Simulation summary

IrPS in P21/c by r²SCAN -> nearest-neighbour P–S distance 2.20 Å, nearest-neighbour Ir–P distance 2.32 Å
FePt$_{2}$ in I4$_{1}$/amd, #141 by r²SCAN -> formation energy from the elements -0.31 eV per atom
CsCrAs$_{2}$O$_{7}$ in P2$_{1}$/c, #14 by r2SCAN+U shifted to the HSE06 gap -> threshold energy for direct absorption of 1 per micrometer 4.73 eV, calculated absorption onset relative to the band gap 0.36 eV, threshold energy for direct absorption of 10 per micrometer 6.04 eV, absorption coefficient at 589 nm from direct transitions 0.00 per μm, theoretical maximum power conversion efficiency of a 0.5 μm thick solar cell from direct absorption 0.0 %
YAuOSe in P2$_{1}$, #4 by r2SCAN shifted to the HSE06 gap -> threshold energy for direct absorption of 1 per micrometer 2.98 eV, calculated absorption onset relative to the band gap 0.29 eV, threshold energy for direct absorption of 10 per micrometer 3.30 eV, absorption coefficient at 589 nm from direct transitions 0.00 per μm, theoretical maximum power conversion efficiency of a 0.5 μm thick solar cell from direct absorption 5.0 %
Ba$_{3}$CoRu$_{2}$O$_{9}$ in P-3m1, #164 by r2SCAN+U -> shear modulus G 77.2 GPa, tensile modulus 197 GPa, ν 0.28, mass density 6.93 g cm⁻³, bulk modulus B 149 GPa, universal anisotropy index A^U 0.30
Ta$_{4}$FeZn in P4/mcc, #124 by r²SCAN -> bulk resistivity times mean free path along the axis where the product is largest 27.5 ×10⁻¹⁶ Ω m²
Pb9(ClO4)2F16 in R-3 by r2SCAN+rVV10 -> conduction-band effective mass parallel to the ab plane 2.7 mₑ, electron effective mass m$_{e}$* along the c direction 4.5 mₑ
K$_{2}$TlLaF$_{8}$ in P2/m, #10 by r²SCAN -> calculated bandgap 3.60 eV
RbCu$_{3}$Se$_{2}$ in P-3m1, #164 by HSE06 -> calculated bandgap 2.29 eV
Nb$_{2}$S$_{2}$IBr in Imm2, #44 by r2SCAN+rVV10 -> V/N 23.9 A^3/atom
Rb$_{2}$(H$_{3}$PO$_{4}$)(SeO$_{4}$) in Pc, #7 by r²SCAN -> K$_{0}$ 23 GPa
NiTiTaO$_{6}$ in P4$_{2}$nm, #102 by r2SCAN+U -> average QTAIM atomic volume of Ni 7.5 Å^3, average QTAIM atomic volume of Ti 6.8 Å^3, average QTAIM atomic volume of Ta 9.0 Å^3, average QTAIM atomic volume of O 12.0 Å^3
BaAg$_{2}$SiTeS$_{3}$ in Cm, #8 by r2SCAN+rVV10 -> Ag 4d electron count per atom (filled states) 9.9, DOS-weighted average of E − E$_{VBM}$ over occupied Ag 4d states -4.03 eV, Ba 5p electron count per atom (filled states) 6.0, DOS-weighted average of E − E$_{VBM}$ over occupied Ba 5p states -13.52 eV, Si 3p electron count per atom (filled states) 2.3, Te 5s electron count per atom (filled states) 1.8
Ce(TeO$_{3}$)$_{2}$ in P2$_{1}$/c, #14 by r2SCAN shifted to the HSE06 gap -> long-wavelength index of refraction 2.21, clamped-ion dielectric permittivity ε(∞) 4.89, index of refraction n for 589 nm light 2.37, birefringence in the long-wavelength limit 0.073, optical anisotropy Δn (589 nm) 0.083, threshold energy for direct absorption of 1 per micrometer 2.81 eV
lithium rhodium uranium sulfide Li2Rh2US6 in No. 12 by r²SCAN -> max. atomic-sphere spin moment m$_{s}$ 1.71 μB
LaMg$_{3}$Cu in P2$_{1}$/m, #11 by r²SCAN -> average QTAIM atomic volume of La 27.3 Å^3, average QTAIM atomic volume of Mg 17.7 Å^3, average QTAIM atomic volume of Cu 37.5 Å^3